Computed values

Task: estimate the DD-r²SCAN result for antimony substituting for aluminum (Sb<sub>Al</sub>) in rhombohedral AlLaO<sub>3</sub> (in its lowest form at each charge) (remark: rough, as the host's stress is far from linear; not checked against measurements).
Answer: pressure coefficient of the transition level's height above the valence band (+2/0) 37 meV/GPa and pressure coefficient of the transition level's depth below the conduction band (+2/0) -45 meV/GPa